DFT results

r2SCAN gives MgRhIrZn in F-43m, #216 a L* of 75, a CIE a* of 5, a CIELAB b* (+ yellow, − blue) of 3 and a chroma C* of 5.
r2SCAN gives La2Al17 in R-3m a L* of 92, a CIE a* of -1, a CIELAB b* (+ yellow, − blue) of 2 and a chroma C* of 2.
r2SCAN predicts that CaPdGa in P-62m has a L* of 83, a CIE a* of 0.00, a CIELAB b* (+ yellow, − blue) of 16 and a chroma C* of 16.
r2SCAN gives La2Cu3AuGe4 in P-4m2, #115 a L* of 78, a CIE a* of -2, a CIELAB b* (+ yellow, − blue) of 1 and a chroma C* of 3.
r2SCAN gives ScPtCu2 in I4/mmm a L* of 75, a CIE a* of -1, a CIELAB b* (+ yellow, − blue) of -4 and a chroma C* of 4.
r2SCAN predicts that Pd7SnSb2As2 in I4/mmm has a L* of 86, a CIE a* of 0.00, a CIELAB b* (+ yellow, − blue) of 3 and a chroma C* of 3.
r2SCAN gives MgGaSn4 in P2_1/c, #14 a L* of 93, a CIE a* of 0.00, a CIELAB b* (+ yellow, − blue) of 0.00 and a chroma C* of 0.00.
r2SCAN predicts that Au8Al2Si in Immm has a L* of 84, a CIE a* of 1, a CIELAB b* (+ yellow, − blue) of 2 and a chroma C* of 2.